Calculated properties

crystal & space group & case & experimental value & functional & remark & result \\
\hline
Bi2FeNiO6 & No. 146 & +2.25% [0001] uniaxial strain & - & GGA-PBEsol & - & calculated band gap 0.00 eV \\
Rb2Cd2Cl3I3 & No. 115 & - & - & GGA-PBE & - & formation energy -1.20 eV per atom \\
CaMn2Ge2 & I4/mmm & - & - & LDA & - & magnetic moment 0.72 μB per atom \\
In2GaAlSb4 & R3m & +1% biaxial strain in the (0001) plane & - & PET-OMat-S (machine-learned potential) & - & volume 33.8 Å³ per atom \\
Sr2MgCr2O7 & No. 113 & - & - & PBE+U & - & largest spin moment on one atom 1.980 μB \\
Ti2TaVO8 & No. 25 & +1.5% shear, axes [100] and [001] & - & GGA-PBEsol & - & density of states within about 0.4 eV of the Fermi level 0.305 states/eV per atom; spin polarisation near the Fermi level 51.32 %; largest spin moment on one atom 1.299 μB; energy relative to the unstrained cell 0.511 meV/atom; shear stress 0.622 GPa \\
CSi7 & No. 8 & - & - & PBE+SOC & - & density of states within about 0.2 eV of the Fermi level 0.058 states/eV per atom \\
Cs2PtC2 & No. 164 & - & - & GGA-PBE & doubtful & hole mass (harmonic mean over directions) 0.397 m_e \\
SnSiSe4 & C2 & -4.5% biaxial strain in the (010) plane, other dimensions held & - & GGA-PBE & doubtful & hole mass (harmonic mean over directions) 0.890 m_e \\
HfNb3O8 & No. 71 & at 12 gigapascals & - & PW91 & - & density of states within about 0.4 eV of the Fermi level 0.465 states/eV per atom \\
SrCr2BiO6 & R3 & - & - & PBE+U & - & formation energy -2.29 eV per atom \\
TiIn2 & I4/mmm & - & - & WC & - & volume 20.6 Å³ per atom \\
RbKRhF6 & F-43m & - & - & GGA-PBEsol & - & formation energy -2.18 eV per atom \\
HfGeO4 & Cmmm & - & - & TPSS & - & calculated band gap 1.62 eV \\
ZrTaC2 & No. 123 & - & - & optB86b-vdW & - & density of states within about 0.2 eV of the Fermi level 0.287 states/eV per atom; mean Fermi velocity 7.358 10⁵ m/s; shear modulus (Hill average) 205.2 GPa; Young's modulus (Hill average) 494.7 GPa; elastic constant C11 531.6 GPa; elastic constant C12 190.0 GPa \\
anatase-type ZrO2 & No. 141 & - & ZrO2 (phase not stated): band gap = 5.8 eV (indirect) & LDA & - & calculated band gap 3.85 eV \\